First-principles data

crystal  space group  system  functional  atomic volume [Å³ per atom]
LuAg2GaO4  P-1  P-1 order  MACE-MPA-0 (machine-learned potential)  14